Y5Ru2O12 [C2/m]
functional: HISS
magnetic moment per atom: 0.26 μB/atom

orthorhombic CsUAuTe3 (110) [Cmcm], thickness t = 8.4 Å
functional: DFT (LDA)
magnetic moment per atom: 0.33 μB/atom

monoclinic NbCrTe5 (010) [P2_1/m], thickness t = 9.6 Å
functional: TM
magnetic moment per atom: 0.37 μB/atom

Co3Cu, (11-20)-oriented film, approximately 7 Å thick, {110} in cubic notation
functional: AM05
magnetic moment per atom: 1.23 μB/atom

Sr2Cu2CoO2S2 [I4/mmm]
functional: DFT (PBEsol)
magnetic moment per atom: 0.20 μB/atom

L10 NiMn [P4/mmm]
functional: r2SCAN+rVV10
magnetic moment per atom: 2.39 μB/atom

monoclinic Fe3Pt5Ni2 [P2/m]
functional: BEEF-vdW
magnetic moment per atom: 1.24 μB/atom

SrAgCrTe3 [P21/m], (010) surface, 8.4 Å film
functional: TASK
magnetic moment per atom: 0.50 μB/atom

monoclinic IrCo5Ni [Cm]
functional: SOGGA
magnetic moment per atom: 1.29 μB/atom

hexagonal iron carbodiimide (FeCN2) [P6_3/mmc], (11-20) facet, thickness t = 6.1 Å
functional: HISS
remark: not the ground state
magnetic moment per atom: 1.00 μB/atom

Cr2Rh3Pt4 [C2/m], (001) surface, 22.9 Å film
functional: DFT (r2SCAN)
remark: not the ground state; doubtful
magnetic moment per atom: 0.37 μB/atom

trigonal CoPd (10-10) [P-3m1], thickness t = 6.8 Å
functional: DFT (PBEsol)
magnetic moment per atom: 1.04 μB/atom

cubic Ba2LaRhO6 (110) [Fm-3m], thickness t = 12.0 Å
functional: DFT (PBEsol)
magnetic moment per atom: 0.20 μB/atom

FeCoSi, (010) film, about 7 Å thick, with Rh for the outermost Co
functional: DFT (r2SCAN)
remark: doubtful
magnetic moment per atom: 1.13 μB/atom

tetragonal MnPt7Si2 (100) [I4/mmm], thickness t = 7.9 Å
functional: DFT (r2SCAN)
remark: not the ground state
magnetic moment per atom: 0.45 μB/atom

trigonal Nd2CN2O2 [P-3m1]
functional: hybrid DFT (HSE06)
magnetic moment per atom: 0.86 μB/atom

monoclinic Co2Pt4CuAl (010) [Cm], thickness t = 5.4 Å
functional: DFT (PBEsol)
magnetic moment per atom: 0.51 μB/atom

orthorhombic Pt3Ir2Co [Cmmm]
functional: DFT (LDA)
magnetic moment per atom: 0.38 μB/atom

L12 Fe3Ga [Pm-3m]
functional: DFT (r2SCAN)
magnetic moment per atom: 1.81 μB/atom

honeycomb layered Na3SbCo2O6 (010), thickness t = 4.5 Å
functional: hybrid DFT (HSE06)
magnetic moment per atom: 0.50 μB/atom

L12 FePd3 (311), thickness t = 4.6 Å
functional: HSE03
remark: doubtful: the cells may be in different spin or electronic states, so their differences needn't come from the stated change
magnetic moment per atom: 1.16 μB/atom

monoclinic SbVS4 [C2/m], two-dimensional crystal, N = 2 layers
functional: r2SCAN+D3(BJ)
magnetic moment per atom: 0.30 μB/atom

tetragonal Fe5Pt2Pd2Ni [P4mm]
functional: HSE12
magnetic moment per atom: 1.86 μB/atom

triclinic Al3NiTe4Br4 [P1]
functional: DFT (LDA)
magnetic moment per atom: 0.07 μB/atom

CeAgSi2 [Cmcm]
functional: BEEF-vdW
magnetic moment per atom: 0.18 μB/atom

orthorhombic dicobalt silicide (Co2Si) [Pnma], (110) facet, thickness t = 5.8 Å
functional: DFT (PBEsol)
magnetic moment per atom: 0.54 μB/atom

full-Heusler TiMn2Ge
functional: DFT (r2SCAN)
remark: doubtful
magnetic moment per atom: 1.01 μB/atom

namansilite (NaMnSi2O6), (110) facet, thickness t = 12.6 Å
functional: hybrid DFT (HSE06)
magnetic moment per atom: 0.40 μB/atom

MnAu2Zn, (110)-oriented film, ~9 Å thick, outermost Au replaced by Pt
functional: AM05
magnetic moment per atom: 1.06 μB/atom

tetragonal NiBiO4 (110) [I4_1md], thickness t = 9.5 Å
functional: DFT (PBEsol)
magnetic moment per atom: 0.15 μB/atom

MnCo4Ni4, (100)-oriented film, film thickness ~11 Å, plane indexed on the ordered lattice
functional: DFT (r2SCAN)
magnetic moment per atom: 1.56 μB/atom

orthorhombic Sc3CoCu2 (010) [Cmmm], thickness t = 13.4 Å
functional: DFT (r2SCAN)
magnetic moment per atom: 0.01 μB/atom